Computed values

compound	space group	case	theory	remark	result
BaSrTi2O6	P4/mmm	-0.75% uniaxial strain along [001]	DFT (PBE)	-	mean atomic volume 12.6 A^3/atom
Fe₂Co₂Ni₃	I4mm, #107	-	DFT (PBEsol)	-	DOS within ~0.2 eV of EF 1.002 states/eV per atom; spin polarization ratio near the Fermi energy -66.15 %; maximum spin magnetic moment on a single atom 2.603 μ_B
ordered HfS₁.₂Se₀.₈	P3̄m1, #164	10% unlike-species pairs, P3̄m1 ordering	DFT-LDA	doubtful: it includes the strain energy of another functional's geometry	energy per atom referenced to the P3m1 atomic arrangement 2.164 meV per atom
O3-sodium cobalt oxide	-	-	DFT (PBEsol)	-	C33 228.4 GPa; C44 76.74 GPa; Voigt-Reuss-Hill Poisson ratio ν_VRH 0.246; vL (polycrystal) 7.368 km s⁻¹; transverse wave speed cT in a polycrystalline solid 4.275 km s⁻¹; Debye characteristic temperature from elastic data 672.3 K
Co₃Ni₂Ag	P3̄m1, #164	-	rev-vdW-DF2	-	calculated energy band gap 0.00 eV
EuFe₂Ni₃P₃	Cmcm, #63	-	PBE+U	-	magnetic moment 0.76 Bohr magnetons per atom
Ti₂TaCu₃	P3m1, #156	under 15 GPa	EAM (force field)	-	mean atomic volume 13.4 A^3/atom
Li₂GeWO₆	R3̄, #148	(101̄0) biaxial strain, ε∥ = +3.6%, ε⊥ = 0	DFT-LDA	-	strain energy per atom 31.27 meV per atom; average in-plane stress (tensile positive) 13.68 GPa